Calculated properties

| formula | symmetry | method | remark | excess enthalpy over a mechanical mixture of Pm-3m TiCu3 and Pm-3m TiCo3 [meV per atom] |
|---|---|---|---|---|
| tetragonal Ti2Co5Cu | I4/mmm | PBEsol | doubtful: the cell and its end members may not have kept one structure | -39.95 |